First-principles data

NaCuNi$_3$O$_8$ in P6$_3$/mmc, #194 | r2SCAN+U | ρ 4.18 g/cc | signed distance to the hull of all other phases (positive above) 53 meV per atom
CaCo$_3$Cu$_5$ in Amm2, #38 | r²SCAN (remark: the magnetic order is undecided) | net magnetization 0.59 Bohr magnetons per atom